HSE06 gives a (010) slab of MgZn3SeTe3 (space group Cm, no. 8) (8.5 Å thin film) a calculated smallest direct gap of 2.880 eV.
HSE06 predicts that a neutral Ga vacancy (V_Ga) in YRu2Ga2C (space group P4/mmm, no. 123) (cell size N_atoms = 24) has a density of states within about 0.4 eV of the Fermi level of 0.300 states/eV per atom.
r2SCAN+SOC gives a (100) slab of Zr2Ta3Ge4 (space group P2_1/c, no. 14) (13.0 Å thin film) a work function of 4.59 eV.
HSE12s predicts that Hf2TiN (space group Immm) has a density of states within about 0.2 eV of the Fermi level of 0.350 states/eV per atom and a mean Fermi velocity of 4.758 10⁵ m/s.